DFT results

Compound & Symmetry & Method & Remark & Energy of mixing from CuInSeS and CuInTeS in the P1 structure [meV/atom] \\
\hline
Cu2In2S2SeTe & P1 & B3LYP+SOC & doubtful: the k-mesh, or the interpolation on it, may be too coarse & 3.568 \\